Computed values

SrZn5 [Cmcm, #63]
functional: r2SCAN
Vzz at the Sr nucleus: 3.04 ×10²¹ V/m²
ηQ(Sr): 0.22
magnitude of CQ(Sr): 22.4 MHz
highest ν_NQR(Sr): 3.72 MHz

MgZrTi [Cmcm, #63]
functional: r2SCAN
Vzz at the Mg nucleus: -1.65 ×10²¹ V/m²
ηQ(Mg): 0.03
magnitude of CQ(Mg): 7.93 MHz
highest ν_NQR(Mg): 2.38 MHz
Vzz at the Zr nucleus: 2.04 ×10²¹ V/m²
ηQ(Zr): 0.61

Ti8NiRh3 [P4/mmm, #123]
functional: r2SCAN
Vzz at the Ni nucleus: -1.85 ×10²¹ V/m²
ηQ(Ni): 0.00
magnitude of CQ(Ni): 7.24 MHz
highest ν_NQR(Ni): 3.62 MHz

La3Ni2Ge3 [Cmcm, #63]
functional: r2SCAN
Vzz at the Ni nucleus: 6.40 ×10²¹ V/m²
ηQ(Ni): 0.06
magnitude of CQ(Ni): 25.1 MHz
highest ν_NQR(Ni): 12.6 MHz